Computed values

Task: estimate the DFT-r2SCAN result for the (0 0 1) face of Al3CuP2Se2 (P-4m2, tetragonal).
Answer: E_surf 0.34 J m⁻²

Q: What does DFT-r2SCAN give for the (1 1 0) face of GePd3 (Pnma, orthorhombic)?
A: The E_surf is 1.40 J m⁻².

Task: estimate the r²SCAN+rVV10 result for the (1 1 0) face of AsInRb2Te (Pbcm, orthorhombic).
Answer: E_surf 0.28 J m⁻²

Task: estimate the DFT-r2SCAN result for the (0 0 1) face of GaMo3Si5 (I4mm, tetragonal).
Answer: E_surf 1.77 J m⁻²

Q: What does DFT-r2SCAN give for the (10-10) face of Ge2O9Sr3Zr (P-3m1, trigonal)?
A: The E_surf is 0.93 J m⁻².

Task: estimate the DFT-r2SCAN result for the (1 1 1) face of Eu2O7Pt2 (Fd-3m, cubic).
Answer: E_surf 1.44 J m⁻²

Q: What does r²SCAN+rVV10 give for the (0001) face of AsHf2Se2Tl (P-3m1, trigonal)?
A: The E_surf is 0.35 J m⁻².

Task: estimate the DFT-r2SCAN result for the (0001) face of Ga2O2Sc (R-3m, rhombohedral).
Answer: E_surf 0.20 J m⁻²

Task: estimate the DFT-r2SCAN result for the (0 1 0) face of AuF2O2Ta (Cmmm, orthorhombic).
Answer: E_surf 0.09 J m⁻²

Task: estimate the DFT-r2SCAN result for the (10-13) surface of La3InN2 (P63/mmc) (remark: perhaps lowered by a distortion).
Answer: E_surf 0.76 J m⁻²

Q: What does DFT-r2SCAN give for the (11-20) surface of Ag4CrSn3Te8 (R-3m)?
A: The E_surf is 0.34 J m⁻².

Q: What does DFT-r2SCAN give for the (0 0 1) face of C3HfZr2 (Immm, orthorhombic)?
A: The E_surf is 1.77 J m⁻².